Computed values

With HSE06-D3(BJ) on r²SCAN+rVV10 geometries, we obtain for an antiparallel bilayer of HfSe2 midway between AbC AcB and AbC BaC stacking (under a vertical pressure of 8 GPa, sites lettered from the bottom, anions in capitals) (remark: not checked against measurements; sensitive to the layer spacing, which this method didn't relax) an enthalpy relative to the AbC AcB stacking configuration of 72.74 meV per unit cell.
Calculations on an antiparallel bilayer of ZrSe2 in AbC CbA stacking (under a vertical pressure of 1 GPa, sites lettered from the bottom, anions in capitals) with r²SCAN+rVV10 (remark: not checked against measurements) yield an enthalpy relative to the AbC AcB stacking configuration of 107.51 meV per unit cell and an interlayer distance between facing atomic planes of 3.509 Å.
With r²SCAN+rVV10, we obtain for an anti-aligned van der Waals bilayer of PtS₂ with an AbC bottom layer and a CbA top layer (under a normal load of 8 GPa, stacking sequence read from the bottom, uppercase = anion) (remark: not checked against measurements) an enthalpy relative to the AbC AcB stacking configuration of 505.33 meV per unit cell and an interlayer distance between facing atomic planes of 3.107 Å.
With r²SCAN+rVV10, we obtain for an antiparallel bilayer of SnSe2 in AbC CbA stacking (under a vertical pressure of 1 GPa, sites lettered from the bottom, anions in capitals) (remark: not checked against measurements) an enthalpy relative to the AbC AcB stacking configuration of 148.31 meV per unit cell and an interlayer distance between facing atomic planes of 3.697 Å.
Calculations on two-layer SnS₂ in antiparallel alignment with one layer translated half the way from AbC AcB to AbC BaC stacking (under a normal load of 8 GPa, stacking sequence read from the bottom, uppercase = anion) with optB86b-vdW (remark: not checked against measurements; sensitive to the choice of valence shells) yield an enthalpy relative to the AbC AcB stacking configuration of 91.52 meV per unit cell and an interlayer distance between facing atomic planes of 2.413 Å.
With LDA, we obtain for two-layer HfS₂ in antiparallel alignment with one layer translated half the way from AbC AcB to AbC BaC stacking (under a normal load of 4 GPa, stacking sequence read from the bottom, uppercase = anion) (remark: not checked against measurements) an enthalpy relative to the AbC AcB stacking configuration of 31.29 meV per unit cell and an interlayer distance between facing atomic planes of 2.646 Å.
Calculations on an antiparallel bilayer of PtSe2 with its upper layer shifted 1/6 of the cell's long diagonal from AbC CbA stacking (under a vertical pressure of 2 GPa, sites lettered from the bottom, anions in capitals, AbC AcB is at 1/3) with r²SCAN+rVV10 (remark: not checked against measurements) yield an enthalpy relative to the AbC AcB stacking configuration of 146.28 meV per unit cell, an interlayer distance between facing atomic planes of 3.191 Å and a Δφ (electrostatic potential in vacuum, above minus below) of 20.3 mV.